Calculated properties

formula & symmetry & case & theory & remark & substitutional energy [eV] \\
\hline
SnSiTe & P4/nmm, #129 & Te-site Br, 1 out of 8 & LDA & doubtful: it includes the strain energy of another functional's geometry & -1.21 \\
ordered Mg$_{0.6}$Zn$_{0.4}$O & R-3m, #166 & Zn-site Ga, 1 out of 8 & MACE-MPA-0 (machine-learned potential) & - & 0.57 \\
NiAl (nickel monoaluminide) & P4/mmm, #123 & Ni-site Fe, -1% biaxial strain in the (001) plane, 1/16 doping & PET-OMat-S (machine-learned potential) & - & 0.67 \\
ordered AlTe$_{0.25}$Se$_{0.5}$S$_{0.25}$ & P3m1, #156 & Se-site Cl (site 1 of 2), 1 out of 8 & PBE+D3(BJ) & - & 0.54 \\
ordered Zr$_{0.5}$Ti$_{0.5}$C & R-3m, #166 & Zr-site Y, 1 out of 7 & PBE & - & 2.05 \\
Ba2ZrSnO6 & P4/mmm & Bi substituting for Zr, 1 in 4 & r2SCAN & - & 9.03 \\
rocksalt lead sulfide & - & S-site As, 1 out of 16 & PBEsol & doubtful: it includes the strain energy of another functional's geometry & 1.93 \\
WAsBr & - & As-site P in a sheet, biaxial ε$_∥$ = +2%, doping level 1 in 12 & PBEsol & - & -0.17 \\